Calculated properties

| Compound | Symmetry | System | Theory | Result |
|---|---|---|---|---|
| AlC2Ta3 MAX phase | - | under 16 GPa pressure | TM | density of states within about 0.4 eV of the Fermi level 0.151 states/eV per atom |
| tetragonal C6Ti3WZr2 | No. 123 | - | PBEsol | density of states within about 0.4 eV of the Fermi level 0.293 states/eV per atom; shear modulus (Hill average) 193.7 GPa; Young's modulus (Hill average) 468.5 GPa; elastic constant C11 508.8 GPa; elastic constant C12 181.9 GPa; elastic constant C13 113.4 GPa |
| tetragonal AgInY6Zn4 | No. 139 | - | LDA | density of states within about 0.4 eV of the Fermi level 0.891 states/eV per atom |
| Hf3Ti3Fe4Ni2 | I4/mmm | - | AM05 | density of states within about 0.4 eV of the Fermi level 0.858 states/eV per atom |
| monoclinic ScSn4Y2Zr | No. 8 | - | HSE03 | density of states within about 0.4 eV of the Fermi level 0.419 states/eV per atom; highest zone-centre vibration of the computed cell 208.3 cm⁻¹; energy of mixing from YScSn2 and YZrSn2 in the Amm2 structure -3.270 meV/atom |
| orthorhombic C3NbTaTi | No. 44 | - | rMS-RPBEl | density of states within about 0.4 eV of the Fermi level 0.307 states/eV per atom |
| SrCaPd2Au8 | Imm2 | - | WC | density of states within about 0.4 eV of the Fermi level 0.278 states/eV per atom |
| monoclinic PdSe5 | No. 10 | - | PBEsol | density of states within about 0.4 eV of the Fermi level 0.338 states/eV per atom; shear modulus (Hill average) 24.99 GPa; Young's modulus (Hill average) 64.94 GPa; highest zone-centre vibration of the computed cell 227.8 cm⁻¹; Poisson's ratio (Hill average) 0.299; longitudinal speed of sound in a polycrystal 3.624 km/s |
| HfZrTiTe6 | P312 | - | r2SCAN+D3(BJ) | density of states within about 0.4 eV of the Fermi level 0.378 states/eV per atom; highest zone-centre vibration of the computed cell 229.4 cm⁻¹ |
| tetragonal AgTi | No. 123 | - | LDA (VWN) | density of states within about 0.4 eV of the Fermi level 1.243 states/eV per atom |
| orthorhombic Ni3O4Pd | No. 69 | - | PBEsol | density of states within about 0.4 eV of the Fermi level 0.461 states/eV per atom; shear modulus (Hill average) 50.92 GPa; Young's modulus (Hill average) 141.0 GPa; highest zone-centre vibration of the computed cell 648.5 cm⁻¹; energy of mixing from PdO and NiO in the P42/mmc structure 8.552 meV/atom; Poisson's ratio (Hill average) 0.384 |
| stannite Cu2GeMnSe4 | - | - | PBEsol+SOC | density of states within about 0.4 eV of the Fermi level 0.172 states/eV per atom; largest spin moment on one atom 4.157 μB; largest orbital moment on one atom, in size 0.016 μB |